DFT results

PBE0 predicts that a sulfur atom occupying a nitrogen lattice site next to a scandium atom occupying an aluminum lattice site in wurtzite aluminum nitride (remark: at or just beyond a band edge in HSE06) has an E(0/-) - E_VBM of 6.08 eV and an E_CBM - E(0/-) of 0.24 eV.
HSE06 gives the fluorine vacancy in Cl1 F6 Na3 Sn2 (R-3c, no. 167) an E(+/0) - E_VBM of 3.27 eV, an E_CBM - E(+/0) of 0.96 eV, an E(0/-) - E_VBM of 3.49 eV and an E_CBM - E(0/-) of 0.75 eV.
HSE06 gives the zinc vacancy in F6 Pd1 Zn1 (R-3, no. 148) (remark: further charges may be stable) an E(0/-) - E_VBM of 0.91 eV, an E_CBM - E(0/-) of 2.96 eV, an E(-/2-) - E_VBM of 1.39 eV and an E_CBM - E(-/2-) of 2.47 eV.
HSE06 gives a scandium interstitial in Mo1 O12 Sc6 (R-3, no. 148) (remark: further charges may be stable) an E(3+/2+) - E_VBM of 2.91 eV, an E_CBM - E(3+/2+) of 0.89 eV, an E(2+/+) - E_VBM of 3.60 eV and an E_CBM - E(2+/+) of 0.19 eV.
r2SCAN with HSE06 band edges gives a phosphorus atom occupying a silicon lattice site in Bi2 O9 Si3 (P63/m, no. 176) an E(+/0) - E_VBM of 3.94 eV and an E_CBM - E(+/0) of 1.15 eV.
r2SCAN with HSE06 band edges gives interstitial H in Al2Si2O7 (C2/c) an E(+/-) - E_VBM of 4.99 eV and an E_CBM - E(+/-) of 2.20 eV.
DD-RSH-CAM gives the hydrogen interstitial in calcium selenogallate (I422, no. 97) an E(+/-) - E_VBM of 2.10 eV and an E_CBM - E(+/-) of 1.02 eV.
r2SCAN+rVV10 with HSE06 band edges predicts that N on Te's site in LaBi3Te6 (P21/m) (site 2e at 0.97 0.25 0.11) has an E(0/-) - E_VBM of 0.01 eV and an E_CBM - E(0/-) of 1.12 eV.